- Ba5Ca (space group P-62m), (10-10) surface plane, slab thickness = 6.4 Å: r2SCAN meta-GGA (remark: doubtful: the cells may differ in a second way, such as a distortion that only some of them made, so their differences needn't come from the stated change) mean nearest-neighbour (NN) spacing 4.293 Å, film thickness (nucleus to nucleus) 4.610 Å, shortest nearest-neighbor distance 4.288 Å
- CdCl2-type CoCl2, sheet, 3 ML: DFT-LDA cleavage energy Ecl 0.13 J/m^2